## SrZnAsF in No. 129, electron self-trapping
DFT-r2SCAN results
remark: no self-trapped carrier was found
trapping energy: 0.00 eV

## Sr4Hf3SnO12 in P-1, self-trapped electron
DFT-r2SCAN results
trapping energy: 0.69 eV
level below conduction band: 2.14 eV
distortion energy: 1.45 eV
hopping barrier: 0.54 eV

## NaAlSiO4 in Pca21, self-trapped electron
DFT-r2SCAN results
remark: no self-trapped carrier was found
trapping energy: 0.00 eV

## CaY2O4 in No. 63, electron self-trapping
DFT-r2SCAN results
remark: no self-trapped carrier was found
trapping energy: 0.00 eV

## CsBF4 (cesium tetrafluoroborate) in No. 62, electron self-trapping
DFT-r2SCAN results
remark: no self-trapped carrier was found
trapping energy: 0.00 eV

## AgZnVO4 in I-4, self-trapped hole
DFT-r2SCAN results
trapping energy: 0.53 eV
level above valence band: 1.10 eV
distortion energy: 0.57 eV
hopping barrier: 0.17 eV

## Mg3ZnSe4 in No. 215, hole trapped by its own lattice distortion
r2SCAN+rVV10 results
remark: no self-trapped carrier was found
trapping energy: 0.00 eV

## SrSiO3 in Pm-3m, self-trapped electron
DFT-r2SCAN results
remark: no self-trapped carrier was found
trapping energy: 0.00 eV

## ternary skutterudite Rh2Ge3Se3 in R-3, self-trapped hole
DFT-r2SCAN results
remark: no self-trapped carrier was found
trapping energy: 0.00 eV

## wurtzite-derived beryllium silicon nitride, hole trapped by its own lattice distortion
DFT-r2SCAN results
trapping energy: 0.15 eV
level above valence band: 1.31 eV
distortion energy: 1.16 eV

## Ga3AlN4 in No. 8, electron self-trapping
DFT-r2SCAN results
remark: no self-trapped carrier was found
trapping energy: 0.00 eV

## BaPd(PO4)2 in C2/m, self-trapped electron
DFT-r2SCAN results
trapping energy: 0.48 eV
level below conduction band: 1.21 eV
distortion energy: 0.73 eV
hopping barrier: 0.16 eV

## AgZn2AlTe4 in No. 121, hole trapped by its own lattice distortion
r2SCAN+rVV10 results
remark: no self-trapped carrier was found
trapping energy: 0.00 eV

## CaMg3SiN4 in No. 88, electron self-trapping
DFT-r2SCAN results
remark: no self-trapped carrier was found
trapping energy: 0.00 eV

## SbAs3Se6 in P21/m, self-trapped electron
r2SCAN+rVV10 results
remark: no self-trapped carrier was found
trapping energy: 0.00 eV

## KNd(SO4)2·H2O in No. 14, hole trapped by its own lattice distortion
DFT-r2SCAN results
trapping energy: 1.20 eV
level above valence band: 3.02 eV
distortion energy: 1.82 eV

## Sr3MoO6 in No. 14, electron self-trapping
DFT-r2SCAN results
trapping energy: 0.37 eV
level below conduction band: 1.27 eV
distortion energy: 0.90 eV

## CuZn3InS5 in No. 1, hole trapped by its own lattice distortion
DFT-r2SCAN results
remark: no self-trapped carrier was found
trapping energy: 0.00 eV

## rhombohedral BiAlO3, hole trapped by its own lattice distortion
DFT-r2SCAN results
trapping energy: 0.39 eV
level above valence band: 1.13 eV
distortion energy: 0.74 eV

## La2YRhO6 in P21/c, self-trapped hole
DFT-r2SCAN results
trapping energy: 0.46 eV
level above valence band: 1.14 eV
distortion energy: 0.68 eV
hopping barrier: 0.14 eV

## IrS2 (iridium disulfide) in No. 62, electron self-trapping
DFT-r2SCAN results
remark: no self-trapped carrier was found
trapping energy: 0.00 eV

## double perovskite Ba2ScTaO6 in No. 225, hole trapped by its own lattice distortion
DFT-r2SCAN results
trapping energy: 0.33 eV
level above valence band: 1.26 eV
distortion energy: 0.93 eV
hopping barrier: 0.10 eV

## AgMg2GaS4 in I-42m, self-trapped electron
DFT-r2SCAN results
remark: no self-trapped carrier was found
trapping energy: 0.00 eV

## Sn7GeO16 in No. 71, electron self-trapping
DFT-r2SCAN results
remark: no self-trapped carrier was found
trapping energy: 0.00 eV

## LaTa3O9 in No. 62, electron self-trapping
DFT-r2SCAN results
trapping energy: 0.06 eV
level below conduction band: 0.54 eV
distortion energy: 0.48 eV

## SrSnS3 in No. 62, hole trapped by its own lattice distortion
DFT-r2SCAN results
trapping energy: 0.13 eV
level above valence band: 0.40 eV
distortion energy: 0.27 eV

## alpha-molybdenum trioxide in No. 62, hole trapped by its own lattice distortion
r2SCAN+rVV10 results
trapping energy: 0.14 eV
level above valence band: 1.14 eV
distortion energy: 1.00 eV

## Sr2Sn in No. 62, electron self-trapping
DFT-r2SCAN results
remark: no self-trapped carrier was found
trapping energy: 0.00 eV

## CsGaSe3 in No. 14, hole trapped by its own lattice distortion
r2SCAN+rVV10 results
trapping energy: 0.16 eV
level above valence band: 0.68 eV
distortion energy: 0.52 eV
hopping barrier: 0.08 eV

## Tb3WO6(BO3) in No. 173, hole trapped by its own lattice distortion
DFT-r2SCAN results
trapping energy: 0.75 eV
level above valence band: 2.31 eV
distortion energy: 1.56 eV

## GaAl3O6 in No. 2, electron self-trapping
DFT-r2SCAN results
remark: no self-trapped carrier was found
trapping energy: 0.00 eV

## RbYO2 in No. 166, electron self-trapping
DFT-r2SCAN results
remark: no self-trapped carrier was found
trapping energy: 0.00 eV